Task: estimate the the study of adsorption in HSE06 (starting from r2SCAN+rVV10's structures) result for the (100) surface of Mg2SnSiAs4 in I-4.
Answer: HSE06 ΔE_ads(O) -0.50 eV, HSE06 ΔE_ads(S) -1.31 eV and HSE06 adsorption energy difference ΔE_O* − ΔE_S* 0.81 eV

Q: What does r2SCAN give for MnTh3Si5 in No. 189?
A: The compression modulus is 109 GPa.

Task: estimate the HSE06 result for Ca9Sc2O12 in C2/m.
Answer: heat of formation -3.1 eV per atom

Task: estimate the HSE06 result for MoCaBa2O6 in No. 225.
Answer: computed E_g^dir 3.51 eV